hexagonal SrPdAs (P63/mmc) by DFT-PBEsol => formation energy -0.96 eV per atom
monoclinic AuAgSb4 (P2/m) by DFT-r2SCAN => formation energy 0.06 eV per atom
tetragonal Ag4Cu2Ga (I4/mmm) by DFT-HSE06 (remark: doubtful: it includes the strain energy of another functional's geometry) => formation energy 0.08 eV per atom
orthorhombic CuAlSTe (I212121) by vdW-DF2 => formation energy -0.69 eV per atom
trigonal CsRbCd2P2 (P-3m1) by TM => formation energy -0.29 eV per atom
orthorhombic B2NP (Pmn21) by DFT-r2SCAN => formation energy -0.39 eV per atom
MnCo7 (P4/mmm) by DFT-PBEsol => formation energy 0.06 eV per atom
trigonal Co2SiGe2 (P-3m1) by DFT-HSE06 => formation energy 0.02 eV per atom